{"compound": "zinc oxide", "system": "Os_{Zn}, charge +1, spin 3/2, about Cs symmetry, nucleus: Zn with 4 O at 1.95 to 1.97 Å, 3.53 Å from the atom with the most spin, mean of 2 alike", "method": "r2SCAN on HSE06 geometries", "remark": "the ground state is unsure; the isotropic part lacks core polarization", "isotropic part of the zinc-67 hyperfine coupling [MHz]": 4.44, "⁶⁷Zn dipolar hyperfine coupling T (A∥ = a_iso + 2T) [MHz]": 0.27}